formula; symmetry; case; method; remark; result
BiCeTe; P4/nmm, #129; -; HSEsol; -; largest local spin magnetic moment μ_spin 0.985 Bohr magnetons
Fe2HfO; Cmmm, #65; moments aligned ↑↑↓; HLE17; -; largest local spin magnetic moment μ_spin 2.913 Bohr magnetons
SnVSe3Te; Pm, #6; lattice parameters set to VPtSe3Te values; HSE06+D3(BJ); -; largest local spin magnetic moment μ_spin 1.867 Bohr magnetons
trirutile VTa2O6; -; +2% (001) biaxial strain; LDA; not the ground state; largest local spin magnetic moment μ_spin 2.341 Bohr magnetons
K2Li2MoO4; C2/m; -; HISS; -; largest local spin magnetic moment μ_spin 1.303 Bohr magnetons
C14H10Cl4FeO2S7; P-1; -; HISS; -; largest local spin magnetic moment μ_spin 4.095 Bohr magnetons
NiK4P2; R-3m, #166; -; HSE06; not the ground state; largest local spin magnetic moment μ_spin 1.173 Bohr magnetons
GaRh2Mn; Fm-3m, #225; spin-parallel state; N12; -; largest local spin magnetic moment μ_spin 3.304 Bohr magnetons
AlIn2VO6; R3, #146; -; HSE12s; -; largest local spin magnetic moment μ_spin 1.872 Bohr magnetons
hexagonal Gd2O3; P-3m1; -; DD-r2SCANH; -; largest local spin magnetic moment μ_spin 6.802 Bohr magnetons
FeSbO4; I41md; -; MVS; -; largest local spin magnetic moment μ_spin 4.131 Bohr magnetons
FeLi2O4; Cmcm, #63; -; PBE0; not the ground state; largest local spin magnetic moment μ_spin 1.516 Bohr magnetons
MnMgSe2; P-4m2, #115; pressure: 1.5 GPa; PBEsol+SOC; -; "largest local spin magnetic moment μ_spin 4.258 Bohr magnetons; maximum on-site orbital magnetic moment (absolute value) 0.012 Bohr magnetons"
Mn2Na2NiO6; R3, #146; -; PBEsol; -; largest local spin magnetic moment μ_spin 2.684 Bohr magnetons
MnAg2Sn; Fm-3m; on the lattice of MnPd2Sn; PBEsol; -; largest local spin magnetic moment μ_spin 3.673 Bohr magnetons
OsS2Br12; C2/m, #12; pressure: 1 GPa; r2SCAN+rVV10; -; largest local spin magnetic moment μ_spin 1.281 Bohr magnetons